With HSE06 hybrid DFT, we obtain for Ta5TiFe2 intermetallic (P-4m2) (remark: doubtful: the cells may differ in a second way, such as a distortion that only some of them made, so their differences needn't come from the stated change) a ΔE_mix vs. Pm-3n Ta3Fe and Pm-3n Ti3Fe of -5.112 meV per atom.
With DFT (PBEsol), we obtain for TaTi2Fe intermetallic (Ama2) (remark: doubtful: the cells may differ in a second way, such as a distortion that only some of them made, so their differences needn't come from the stated change) a ΔE_mix vs. Pm-3n Ta3Fe and Pm-3n Ti3Fe of -13.59 meV per atom.